## reaction Ru(dmbd)(CO)3* → Ru(CH3C(CH)C(CH2)CH3)(CO)3* + H* on Ru(0001) precovered with 7.5 NH per nm², 1.59 nm² cell, dmbd: 2,3-dimethylbutadiene
rev-vdW-DF2 results
remark: this method missed its lab check on clean surfaces' barriers; a ligand is bound by another atom than usual; the layer has a lower arrangement that the search missed
activation barrier relative to the adsorbed reactant: 1.07 eV

## surface reaction H2O_ads → OH_ads + H_ads on single-crystal Ir(100)
rev-vdW-DF2 results
remark: this method missed its lab check
activation barrier relative to the adsorbed reactant: 0.70 eV
apparent activation barrier, referenced to the gas-phase reactant: 0.14 eV

## the reaction CHCHCHCC* → CHCHCC* + CH* on Al-terminated Ni2Al3(10-11)
r2SCAN+rVV10//rev-vdW-DF2 results
remark: the same calculation in rev-vdW-DF2 missed its lab check
activation barrier relative to the adsorbed reactant: 1.55 eV

## the reaction Si2H6* → 2 SiH3* on Rh(211) precovered with 5.6 Cl per nm², 1.07 nm² cell
rev-vdW-DF2 results
remark: this method missed its lab check on clean surfaces' barriers; an adsorbed state may be short-lived; only a state on top of the layer, and a chemisorbed one may have been missed; it may split as it lands; the path may rise further; only an estimate, as no saddle converged; the top lies below the separated reactants or products
activation barrier relative to the adsorbed reactant: -0.04 eV